Computed values

Crystal & System & Theory & Remark & Result \\
\hline
I in place of one Al atom in the top plane of the Al-terminated RuAl(100) surface & - & BEEF-vdW on rescaled rev-vdW-DF2 geometries & the same calculation in rev-vdW-DF2 missed its lab check on pure metals; metastable, as the impurity lies lower away from the site & substitution energy of I for Al (I referenced to gas-phase HI minus ½ H2, Al to solid Al) 1.21 eV; segregation energy relative to the equivalent site 5.8 Å below the surface (negative if this site is favored) -2.13 eV \\
substitutional O at the Ir site 4.4 Å below the Al/Ir-terminated IrAl(110) surface & O does not stay on-site when relaxed & rev-vdW-DF2 & this method missed its lab check on pure metals & E_f(O_Ir) referenced to H2O(g) − H2(g) and solid Ir 2.23 eV \\
substitutional O at the Ni site 0.2 Å below the Al/Ni-terminated NiAl(110) surface & O does not stay on-site when relaxed & RPBE on rescaled rev-vdW-DF2 geometries & the same calculation in rev-vdW-DF2 missed its lab check on pure metals; metastable, as the impurity lies lower away from the site & E_f(O_Ni) referenced to H2O(g) − H2(g) and to FM bulk Ni 0.75 eV; segregation energy relative to the equivalent site 4.2 Å below the surface (negative if this site is favored) -0.96 eV \\
Si-terminated tetragonal MoSi2(112) with In substituted for one first-layer Si atom & - & r²SCAN+rVV10 on rescaled rev-vdW-DF2 geometries & the same calculation in rev-vdW-DF2 missed its lab check on pure metals & In-on-Si defect formation energy E_f (chemical potentials: gas-phase InH3 − 3/2 H2 for In, elemental solid for Si) -2.16 eV; segregation energy relative to the equivalent site 4.4 Å below the surface (negative if this site is favored) -2.30 eV \\
stepped Rh(211) with one top-plane Rh atom replaced by Hf & - & r²SCAN+rVV10 on rescaled rev-vdW-DF2 geometries & the same calculation in rev-vdW-DF2 missed its lab check on pure metals; the slab may have a lower magnetic state & formation energy of substitutional Hf on the Rh site (referenced to the elemental solids) -2.67 eV; segregation energy relative to the equivalent site 4.5 Å below the surface (negative if this site is favored) -0.29 eV \\
Rh-for-W substitution in amorphous WSi2 & mean value over the sites sampled & PBEsol on r²SCAN geometries & not checked against measurements; a learned potential made the glass & E_sub (vs. bulk Rh and bulk W) -0.85 eV \\
substitutional W at the Rh site 0.2 Å below the Al/Rh-terminated RhAl(110) surface & - & r²SCAN+rVV10 on rescaled rev-vdW-DF2 geometries & the same calculation in rev-vdW-DF2 missed its lab check on pure metals & formation energy of substitutional W on the Rh site (referenced to the elemental solids) 3.75 eV; segregation energy relative to the equivalent site 4.3 Å below the surface (negative if this site is favored) 0.03 eV \\
Cl substituting for one Al atom at a depth of 5.5 Å in Al-terminated γ-TiAl(110) & planes indexed using the cell with four atoms & r²SCAN+rVV10 on rescaled rev-vdW-DF2 geometries & the same calculation in rev-vdW-DF2 missed its lab check on pure metals; the slab may have a lower magnetic state & substitution energy of Cl for Al (Cl referenced to gas-phase HCl minus ½ H2, Al to solid Al) 2.67 eV \\
ZrSi2(021) slab with one Al atom substituted at the Zr site 1.1 Å below its Si-terminated surface & axes c < a < b & rev-vdW-DF2 & this method missed its lab check on pure metals & formation energy of substitutional Al on the Zr site (referenced to the elemental solids) 2.64 eV \\
CoSi2(111) slab with one Ga atom substituted at the Co site 3.8 Å below its Si-terminated surface & - & rev-vdW-DF2 & this method missed its lab check on pure metals; the thin clean slab is slightly more stable with its upper planes slid & E_f(Ga_Co) vs. GaH3(g) − 3/2 H2(g) and FM solid Co 0.81 eV \\
substitutional Hf at the W site 1.2 Å below the Si-terminated (112) surface of tetragonal WSi2 & - & r²SCAN+rVV10 on rescaled rev-vdW-DF2 geometries & the same calculation in rev-vdW-DF2 missed its lab check on pure metals & formation energy of substitutional Hf on the W site (referenced to the elemental solids) -0.18 eV; segregation energy relative to the equivalent site 5.1 Å below the surface (negative if this site is favored) -0.68 eV \\
Ag in place of one Si atom 2.7 Å below the Si-terminated IrSi(011) surface & axes b < a < c & RPBE on rescaled rev-vdW-DF2 geometries & the same calculation in rev-vdW-DF2 missed its lab check on pure metals & formation energy of substitutional Ag on the Si site (referenced to the elemental solids) 3.57 eV \\